Formula & Symmetry & Method & Magnetisation μ$_{0M}$ [T] & Spin polarisation P(E$_F$) [%] \\
\hline
orthorhombic Tl$_2$TcOF$_5$ & Fmm2, #42 & r2SCAN+rVV10 & 0.15 & 100 \\